Simulation summary

r²SCAN+rVV10 run on LiF(100), top Li atom (originally bonded to 5 F) carrying 1 OiPr (the surface has 1 F fewer), 1.18 nm² slab cell finished: Bader charge of the Li atom = 0.91 e, total Bader charge of the ligands = -0.89 e, outward displacement of the Li atom = 0.00 Å, length of the Li atom's shortest bond to the surface = 1.94 Å, number of the Li atom's remaining bonds to the surface = 4
DFT (r2SCAN) run on MgO2Zn (Pmc21, No. 26), Li at the Mg position, chemically ordered alloy finished: Bader charge of the Li atom (defect charge -1) = 0.89 e